Crystal; Space group; System; Theory; E_surf [J m⁻²]
FeB-type hafnium monosilicide; Pnma, no. 62; (001) slab, 10.5 Å film; PBE; 2.32
InZnScO4; R3m, no. 160; (11-20) slab, 8.5 Å film; SevenNet-0 (machine-learned potential); 0.97